Computed values

We ran HSE06 hybrid DFT on neutral Mg on the Ag site (5-fold site) in Ba2MgAg3Sn4 intermetallic in P-4m2, #115 (30-atom cell, from the pure elements) (remark: doubtful: it includes the strain energy of another functional's geometry) and found that its E_f is -0.13 eV. When SnTeS4 in Pmn2_1, #31 is calculated with r²SCAN+D3(BJ), the calculated Eg (direct) is 1.193 eV.